Simulation summary

(2×2) phase of fcc-site O on Ir(111) at 1/4 ML coverage, O atom (in Cl3MoO; bonded to Mo, and to Ir of the surface) of reacted MoOCl4 (split into Cl3MoO (on Ir and O) and Cl (on Ir)), surface concentration Γ = 0.98 nm⁻² / r2SCAN on r2SCAN+rVV10 geometries (remark: other products may be lower) / net Bader charge of the oxygen atom in the ground state: -0.84 e / atoms-in-molecules (AIM) charge on O with the core vacancy present and its charge counted: -0.63 e / Bader electrons gained by the adsorbate upon core-hole creation (overestimates the charge transfer): 0.89
reaction Rh(CH2CHCHCH2)(Cp)* → Rh(CH2CHCHCH)(Cp)* + H* on Rh(111) precovered with 12.7 H per nm², slab area 1.57 × 10⁻¹⁴ cm² per cell / RPBE//rev-vdW-DF2 (remark: an adsorbate's ring lies on the surface, and has nearly left its metal; an adsorbed state may be short-lived; the reactant is unbound in this method, so this means little) / activation energy (Ea) relative to the adsorbed reactant state: 1.29 eV
monoclinic HfO2 (P21/c), Al on Hf's site next to Ti on Hf's site, charge 0, spin 1/2, about C1 symmetry, nucleus: Hf with 7 O at 2.02 to 2.26 Å, 2.26 Å from the atom with the most spin / DD-PBE0 on HSE06 geometries (remark: a lower, rearranged state exists) / Voronoi atomic spin population ρ: -0.009 electrons
aqueous In-O scission with the HF/H3O⁺ pair as the etchant (InCl2(H2O)-OIn(OH)2(H2O) cluster for In2O3), pathway via initial coordination of the entering group to the metal, an alternative to the lowest one located, 3 additional explicit waters, preassembled etchant at 1 mol/L / ωB97M-V/C-PCM//B3LYP-D4 (remark: this method missed its lab check; rough, as a constrained structure stands in for a saddle; a structure keeps a stray imaginary mode; the metal has fewer neighbors than in many solids, so may react far more easily than its film; the metal may hold too few waters; ωB97M-V's barriers on metals are below measured ones; forms with a further bridge, which can be much lower, were left out) / activation free energy at 25 °C (largest rise from the reactants or any earlier minimum): 67.6 kJ mol⁻¹
bare (0001) face of beta-Si3N4, C atom (in C2H5; bonded to 2 H and C, and to Si of the surface; one of 2 alike) of reacted GaEt3 (split into C2H5Ga (on N) and 2 × C2H5 (on Si)), surface concentration Γ = 0.67 nm⁻² / r2SCAN ΔSCF on r2SCAN+rVV10 geometries (remark: not checked against measurements; the surface is metastable, as it has a lower form; other products may be lower) / ΔEB(C 1s) vs. C bonded to 2 H, C and Ga in the free GaEt3 molecule: -0.36 eV / initial-state contribution to ΔEB(C 1s) relative to C bonded to 2 H, C and Ga in gas-phase Ga(C2H5)3: 0.66 eV / final-state (screening) part of the C 1s shift (relative to C bonded to 2 H, C and Ga in gaseous GaEt3): -1.02 eV
amorphous In-Ga-Zn oxide (In:Ga:Zn = 1:4:1), Ga atom (bonded to 5 O at 1.88 to 2.16 Å), defect-free, quenched sample 5 / r2SCAN meta-GGA (remark: such values missed their lab check; a learned potential made the glass) / gallium-71 quadrupolar coupling C_Q: -16.3 MHz / quadrupolar asymmetry: 0.82
reaction Ni(CH2CHCH2)(Cp)* → Ni(Cp)* + CH2CHCH2* on Ni-terminated δ-Ni2Si(100) (axes b < a < c) precovered with 4.8 I per nm², slab area 1.05 × 10⁻¹⁴ cm² per cell / rev-vdW-DF2 (remark: this method missed its lab check on clean surfaces' barriers; a lower path may have been missed; DFT didn't follow the whole path) / activation energy (Ea) relative to the adsorbed reactant state: 1.17 eV / transition-state energy referenced to the vapour-phase reactant: 0.34 eV
diamond cubic Si (Fd-3m, #227), pair made of a substitutional Au dopant and a substitutional In dopant, charge -1, spin 1/2, about Cs symmetry, nucleus: Si with 4 Si at 2.32 to 2.36 Å, 4.7 Å from the atom with the most spin, mean of 2 alike / HSE06 hybrid DFT (remark: the isotropic part lacks core polarization) / ²⁹Si Fermi contact term: -13.4 MHz / ²⁹Si dipolar hyperfine coupling T (A∥ = a_iso + 2T): -2.54 MHz
gas-phase ligand exchange Ti(CH3)2Cp2 + Zn(C2H5)2 → Ti(C2H5)(CH3)Cp2 + Zn(C2H5)(CH3) / transition-state theory with Eckart tunneling on PW6B95-D3(BJ)//ωB97X-D3(BJ) (remark: not checked against measurements) / log10 k at 100 °C (high-pressure limit, k in cm³ molecule⁻¹ s⁻¹): -27.6 / log10 k at 200 °C (high-pressure limit, k in cm³ molecule⁻¹ s⁻¹): -25.4 / log10 k at 300 °C (high-pressure limit, k in cm³ molecule⁻¹ s⁻¹): -23.9 / log10 k at 400 °C (high-pressure limit, k in cm³ molecule⁻¹ s⁻¹): -22.9
O interstitial near the amorphous Al2O3/amorphous In3GaZn2O8 interface, depth 1.5 Å from interface 2 into amorphous Al2O3, bonded to 2 O (charge +2), to 2 Al + 1 Ga (charge -2), EF at VBM(a-In3GaZn2O8), relative to gas-phase O2 molecules / HISS (remark: one site in one model; the defect moves or rebonds away from this site; its depth differs with its charge; not checked against measurements) / ΔEf, charge state -2: 4.52 eV
HfZrO4 (Pc, #7), pair made of C at the O position and a H interstitial defect, O site, CN = 2 Hf + 1 Zr, ⟨d⟩ = 2.11 Å, M = 1 μB (q = 0) and 0 μB (q = -1), metastable geometry for q = -1 / HISS (remark: one charge is never the lowest (negative U)) / offset ΔQ of the potential energy curve minima for charge states 0 and -1: 2.71 amu^½ Å / largest shift in atomic position between the relaxed 0 and -1 charge states: 0.37 Å
Ti2AlN (P6_3/mmc, #194), Os at the Al position / r2SCAN meta-GGA / Os Bader charge: -3.10 e / atomic magnetic moment of osmium: 0 Bohr magnetons / V_rel: -2.5 Å³ / minimum Os-Ti distance: 2.80 Å / minimum Os-Al distance: 2.88 Å
V_O near an interface of ZrO2/SiO2/Si(001), within amorphous SiO2, 2.7 Å from interface 3 (second SiO2/ZrO2 boundary), site bound to 1 Si + 1 Zr / TASK (remark: one site in one model; shallow levels aren't counted; includes a wider rearrangement of the stack) / stable defect charge at EF − EV = 0, with EV that of Si: 2 e / stable charge state at the Si CBM: 0.00 e
wurtzite AlN (P6_3mc, #186), pair made of O at the N position and Zr at the Al position, charge -1, spin 1/2, about Cs symmetry, nucleus: O with 3 Al at 1.78 to 1.96 Å and 1 Zr at 2.11 Å, part of the defect, 2.11 Å from the atom with the most spin / r2SCAN on HSE06 geometries / Voronoi atomic spin population ρ: 0.006 electrons
uncovered (0001) face of cobalt, surface Co atom (bonded to H and 9 Co, and to Al of the adsorbate; level with the adsorbate-free surface's top heavy atom) beside the adsorbed product of the step AlHMe2 → AlMe2* + H*, surface concentration Γ = 1.19 nm⁻² / RPBE ΔSCF on r2SCAN+rVV10 geometries (remark: its lab check passed, but had no case like this; its calibration, in a metal, may not carry over; the product may have lower forms; about the mean of a spin-split line) / Co 2p3/2 core-level binding energy relative to EF (calibrated against one experimental peak): 778.20 eV
ZnO(0001) (wurtzite, hydroxylated, 5.6 bridging OH/nm²), surface O atom (bonded to 2 H and Zn; donating an H bond to I, donating an H bond to O; 0.6 Å above the adsorbate-free surface's top heavy atom) beside reacted SiH2I2 (split into SiH2 (on O) and 2 × I (on Zn)), surface concentration Γ = 0.92 nm⁻² / r2SCAN+rVV10 (remark: the slab has an unscreened polarization field; other products may be lower) / shortest O–H bond: 0.96 Å / largest bond length d(O–H): 1.00 Å / r(O-Zn): 2.03 Å / H···I hydrogen-bond length (as donor): 2.86 Å / H···O hydrogen-bond length (as donor): 1.66 Å
hexagonal La2O3 (P-3m1), Sn on La's site, net spin 0 μB at charge +1 and 1 μB at charge 0, in a metastable form at charge +1 / HISS (remark: one charge is never the lowest (negative U); this method missed its lab check) / transition level ε(+/0) measured from the VBM: 3.47 eV / transition level ε(+/0) measured down from the CBM: 2.42 eV
GaAs (F-43m) with F on 3.12% of the As sites (6.9×10²⁰ cm⁻³), periodic neutral dopants on C2v sites, pristine r2SCAN cell, no SOC / HSE06 on r2SCAN geometries (remark: not checked against measurements) / calculated band gap of the pristine host: 1.304 eV
glassy SiO_x at x = 1.5 (Si44O66 structural model), reaction Si-Si + H2 → Si-H + H-Si of one molecule with one Si-Si bond, at one 2.36 Å bond picked for a low transition state, with the attacked Si bonded to 2 O and 2 Si, and the leaving Si to 2 O and 2 Si at angles of 97°, 115° and 117° to the bond, in the product / r2SCAN+rVV10 (remark: the glass is a bond-switching model) / Si–Si distance between the attacked center and the leaving atom: 3.09 Å / Si(attacked)–H(attacking, from the molecule) distance: 1.51 Å / r(attacking H···transferred H): 2.07 Å / Si(leaving)–H(transferred) distance: 1.49 Å
unmodified RuO2 (110) surface, ordered monolayer of the amine C12H27N (R-NH2 → RNH2*, R = dodecyl), molecules packed at 5.1 per nm², 2 to a cell / r2SCAN+rVV10 on rev-vdW-DF2 geometries (remark: not checked against measurements; r2SCAN+rVV10's magnetism here may be an artefact; not every molecule is bonded to the surface; without spin, though the layer may be magnetic) / grafting energy per molecule from the vapour onto the ungrafted surface (favourable when negative): -2.32 eV
α-cristobalite SiO2(101) with 4.9 single silanols per nm², reaction O-Ru(C5H5)* + H2O → O-Ru(OH)* + CpH (co-reactant's ligand exchange; following O-H* + RuCp2 → O-Ru(C5H5)* + CpH; the grafted Ru is bonded to one O and one OH of the surface), 1.63 nm² cell / ωB97M-V//r2SCAN+rVV10 (remark: not checked against measurements; the product has a lower form) / overall reaction energy, from separated reactants to separated products: 2.38 eV / reaction energy excluding product desorption (separated reactants to adsorbed products): 0.46 eV / desorption energy of the gas-phase product: 1.92 eV
all-amorphous HfO2-on-In3GaZn2O8 stack, Ga atom (bonded to 4 O at 1.79 to 1.94 Å; 2.4 Å from the defect's centre; 1.1 Å into the amorphous In3GaZn2O8 from the interface) at an O vacancy (charge +2; 0.5 Å into the amorphous In3GaZn2O8 from the interface) in a stack / HSE06 hybrid DFT (remark: one small model of the interface; includes a wider rearrangement of the stack) / ground-state Ga partial charge from intrinsic atomic orbitals: 1.00 e
fluorinated α-Al2O3(0001), with 10.2 F per nm², ligand transfer F* + AlH(CH3)2 → H* + AlF(CH3)2, which hands H to a top Al atom (originally bonded to 2 O and 2 F), 1.37 nm² cell / RPBE//r2SCAN+rVV10 (remark: r2SCAN+rVV10 missed its lab check on barriers; a higher saddle may lie on the way; a lower path may exist; the saddle may be that of another motion; the starting site has a lower form) / forward activation barrier starting from the adsorbed reactant: 0.29 eV / apparent activation barrier relative to the separated reactants: -0.79 eV / transition-state energy relative to the adsorbed products: 0.37 eV / overall energy barrier, desorption included (largest energy rise from any state to any later state): 0.88 eV
m-ZrO2, Co at the Zr position, charge -2, spin 3/2, about C1 symmetry, nucleus: Co with 6 O at 2.06 to 2.32 Å, part of the defect and with the most spin / HSE06 hybrid DFT (remark: transition-metal guests' couplings missed their lab check; the orbital term is left out, and may be large) / ⁵⁹Co Fermi contact coupling constant: -175 MHz / axial part (A∥ − A_iso)/2 of the ⁵⁹Co hyperfine coupling: 15.5 MHz